[RPBE//rev-vdW-DF2] the reaction Al(CH3CH(CH2)CH3)F* → AlF* + CH3CH(CH2)CH3* on Al/Ru-terminated RuAl(110) (remark: this method puts whole depositions too far uphill): reaction energy E_rxn, non-interacting separate adsorbates = -0.26 eV
[r2SCAN with HSE06 band edges + a hydrogenic model with r2SCAN's band mass] zinc-blende cadmium monosulfide (F-43m), Sc_Cd center (remark: less sure for a partly filled d or f shell; this method missed its lab check): transition level ε(1+/0) measured from the VBM = 2.08 eV, transition level ε(1+/0) measured down from the CBM = 0.03 eV
[r2SCAN+rVV10//rev-vdW-DF2] reaction Ir(acac)(CO)2* → Ir(acac)(CO)* + CO* on Ir(211) precovered with 7.7 CO per nm², 1.82 nm² cell, acac: acetylacetonate (remark: the same calculation in rev-vdW-DF2 missed its lab check on clean surfaces' barriers; an adsorbed state may be short-lived; it may split as it lands): ETS − EIS, with the adsorbed reactant as initial state = 0.02 eV
[r2SCAN+rVV10] Nb(110) with a terrace F density of 0.8 per nm², etch step *NbF4 + *F → NbF5(g) (the Nb is an adatom, and takes F from the terrace), 1.23 nm² supercell: r(Nb-F) at the TS, bond formed = 2.61 Å, minimum possible magnitude of the TS imaginary frequency = 58 cm-1
[transition-state theory on PBEsol with r2SCAN+rVV10's prefactor] single zinc adatom supported on monolayer SnS2 in the 1T phase (remark: the same calculation in r2SCAN+rVV10 missed its lab check on barriers): k_hop per path along the easiest direction (T = 25 °C) = 0.018 s⁻¹, k_hop per path along the easiest direction (T = 100 °C) = 15 s⁻¹, k_hop per path along the easiest direction (T = 250 °C) = 32000 s⁻¹, k_hop per path along the easiest direction (T = 400 °C) = 2.2e+06 s⁻¹
[PBE0-D3(BJ)/SMD//B3LYP-D4] hydrolytic cleavage of Si(OH)2F-CH3 (model cluster for low-k SiOCH) at its Si–C bond with the aid of NH3 in aqueous medium, associative attack at 1 molar etchant, with 3 more water molecules included explicitly (remark: this method missed its lab check): Gibbs free energy barrier at 25 °C (largest rise from the reactants or any preceding minimum) = 146.6 kJ mol⁻¹, log10 k (Eyring, per bond, k in s⁻¹, 25 °C, 1 M etchant) = -12.9
[BEEF-vdW on rescaled rev-vdW-DF2 geometries] Ni/Si-terminated NiSi(010) with one Si atom in the outermost plane replaced by Sn, axis convention b < a < c (remark: the same calculation in rev-vdW-DF2 missed its lab check on pure metals): energy to substitute tin for silicon, with solid α-tin and solid silicon as reservoirs = -0.55 eV, solute segregation energy (zero at the corresponding site 5.0 Å deep, negative where this site is more stable) = -1.94 eV
[r2SCAN with HSE06 band edges] zinc-blende ZnS (F-43m), interstitial C, with the pure elements as reservoirs (remark: a lower state may be missing; not checked against measurements): defect formation energy at mid-gap = 5.43 eV, q minimizing the formation energy E_f(q) at EF = Eg/2 above the VBM = 0.00 e
[r2SCAN+rVV10] short-circuited Au(001)/PbZr0.5Ti0.5O3(001)/Au(001) capacitor with a tetragonal P4mm film, 17 cation planes thick, ending in (Zr,Ti)O2, ordered alloy, fcc Au strained to fit the film, abrupt single-domain model, planes counted from the interface that the polarization points away from (remark: not checked against measurements): electronic density of states D(EF) in cation layer 7 = 1.2e-06 per eV per cation, electronic density of states D(EF) in cation layer 8 = 8.9e-08 per eV per cation, electronic density of states D(EF) in cation layer 9 = 6.9e-07 per eV per cation, electronic density of states D(EF) in cation layer 10 = 1.2e-07 per eV per cation, electronic density of states D(EF) in cation layer 11 = 1e-05 per eV per cation, electronic density of states D(EF) in cation layer 12 = 2.6e-06 per eV per cation
[one-shot HSE06 on r2SCAN+rVV10 orbitals and geometries] freestanding (001)-oriented film of GeO2 in the α-PbO2 structure (Pbcn, 8 cation layers thick), Miller indices referred to a 4.3 × 5.3 × 4.8 Å cell, clean surface (remark: not checked against measurements; the k-mesh can miss a band edge): mean IE of the two faces = 9.95 eV, electron affinity E_vac − EC (avg. of both sides) = 5.73 eV
[DD-r2SCAN] 2H-WSe2 (P63/mmc), Re on W's site, net spin 1 μB at charge 0 and 0 μB at charge -1 (remark: such barriers missed their lab check, and real ones can be far lower): classical thermal barrier for electron capture from the 1D configuration-coordinate model, starting charge state 0 = 0.02 eV, Marcus barrier for conduction-band electron capture by the 0 charge state = 0.02 eV, activation barrier for capture of a hole at charge -1, Marcus model = 2.37 eV
[r²SCAN] β-gallium sesquioxide (C2/m), N_O-S_O associate, q = +1, 3-fold coordinated O site, host O–Ga bond lengths 1.84–1.94 Å (remark: such values missed their lab check, which had only other elements): initial-state contribution to the Ga 2p XPS binding-energy shift from the pristine crystal, averaged over 2 atoms 2.3 Å from the defect centre = 0.53 eV, initial-state Ga 2p BE shift vs. pristine bulk (one atom, 2.5 Å from defect center) = 0.53 eV, initial-state contribution to the Ga 2p XPS binding-energy shift from the pristine crystal, averaged over 2 atoms 2.6 Å from the defect centre = 0.85 eV, initial-state Ga 2p BE shift vs. pristine bulk (one atom, 2.7 Å from defect center) = 0.74 eV
[r²SCAN] amorphous InGaO_x (In/Ga = 1/5), O atom (bonded to 1 In and 2 Ga at 1.85 to 2.12 Å), pristine structure from quench run 6 (remark: such values missed their lab check; a learned potential made the glass): ¹⁷O quadrupolar coupling constant C_Q = 5.57 MHz, EFG asymmetry parameter η = 0.20
[r2SCAN+rVV10] F/NH-terminated β-Si3N4(0001) (6.0 F/nm², 6.0 NH/nm²), etch step (*N)SiF3 + HCl(g) → *NH + SiClF3(g) (HCl breaking the last Si-N back bond; once the site has reacted with 2 HF), cell area 1.50 nm²: change in perpendicular dipole moment per cell from the starting surface to the end of the step (positive towards the vacuum, any evolved gas removed) = 0.26 e Å
[RPBE//r2SCAN+rVV10] OH-terminated α-cristobalite SiO2(101) with 4.9 OH nm⁻² as single silanols, reaction O-Al(NMe2)2* + H2O → O-Al(NMe2)(OH)* + HNMe2 (co-reactant's ligand exchange; following O-H* + Al(NMe2)3 → O-Al(NMe2)2* + HNMe2; the grafted Al is bonded to one O and one OH of the surface), cell area 1.63 nm² (remark: not checked against measurements; other bonds change too): reaction energy after byproduct desorption, relative to the separated reactants = -2.57 eV
[r2SCAN+rVV10] rock-salt CaO with 2 Mg for Ca in 16 formula units, one quasi-random cell, stress-free, space group Fmmm (remark: not checked against measurements): oxygen character of the valence-band-edge states = 0.98, Ca contribution to the conduction band minimum = 0.97